With r2SCAN+rVV10, we obtain for a surface Cu atom (bonded to 9 Cu, and to W of the adsorbate; 0.1 Å below the adsorbate-free surface's top heavy atom) beside reacted WO2Cl2 (split into ClO2W (on Cu) and Cl (on Cu)) on bare Cu(111) (coverage 1.14 per nm²) (remark: other products may be lower) a minimum bond distance r_min(Cu–Cu) of 2.45 angstrom, a maximum Cu–Cu bond length of 2.59 angstrom and a copper–tungsten bond distance to the adsorbate of 2.45 angstrom.